Computed values

When Li substituting for Zn in CaAu2AgZn2 (P-3m1) (1 in 12) is calculated with DFT (r2SCAN), the ΔE_sub is -0.25 eV.
We ran non-SCC DFTB (tight binding) on the (001) face of stishovite (O2Si) (#136) (t_film = 9.4 Å) and found that its specific surface energy is 2.36 J m⁻². In experiments on O2Si (phase not stated), the mean surface energy is 0.287 J/m² (surface free energy in vacuo).
When BaCa3Sr2Fe2O12 (P-4) is calculated with vdW-DF (remark: doubtful), the DOS within ~0.4 eV of EF is 0.376 states/eV per atom and the spin polarization near the Fermi level is -49.60 %.
When a fluorine substitutional on oxygen (site 1 of 4) in Mg3O4Zn (#129) (doped with 3.12% fluorine) is calculated with DFT (r2SCAN), the a is 2.994 Å, the lattice parameter c is 17.04 Å, the mean distance between the dopant and its 6 nearest neighbours is 2.232 Å and the relative change in volume per atom is 1.477 %.